DFT results

NiB (space group Cmcm) (-0.8% biaxial strain in the (100) plane) was studied in DFT (PBEsol), where its first-shell B bond distance (max.) equals 1.775 Å and its strain perpendicular to the (100) plane equals 0.979 %.